HSE06 gives In_Si at the abrupt SiO$_2$/Si(110) interface (1.59×10¹⁴ atoms/cm²) (remark: includes band bending; an idealized interface; this method failed its lab check) a dopant-induced potential step at the SiO$_2$/Si interface (positive when SiO$_2$ bands rise relative to Si) of 0.15 eV.

r2SCAN gives P_Si at the abrupt SiO$_2$/Si(110) interface (0.8×10¹⁴ atoms/cm²) (remark: a nearly equal site gives another shift; includes band bending; an idealized interface; this method failed its lab check) a dopant-induced potential step at the SiO$_2$/Si interface (positive when SiO$_2$ bands rise relative to Si) of -0.45 eV.

r2SCAN predicts that Na_i at the SiO$_2$/Si(001) interface (graded interface model) (0.42×10¹⁴ atoms/cm²) (remark: includes band bending; an idealized interface; this method failed its lab check) has a dopant-induced potential step at the SiO$_2$/Si interface (positive when SiO$_2$ bands rise relative to Si) of -0.88 eV.

r2SCAN predicts that β-Si$_3$N$_4$/Si(111) interface with B substituted for Si (1.95×10¹⁴ atoms/cm²) (remark: another sort of site lies lower; a nearly equal site gives another shift; includes band bending; an idealized interface; this method failed its lab check) has a dopant-induced potential step at the Si$_3$N$_4$/Si interface (positive when Si$_3$N$_4$ bands rise relative to Si) of 0.33 eV.